* Ba3SrNb2O9 in P-3m1, trigonal: SCAN0 calculated band gap 5.62 eV
* MgYScPt2 in I-4m2, +1.5% biaxial strain in the (001) plane: TM calculated band gap 0.00 eV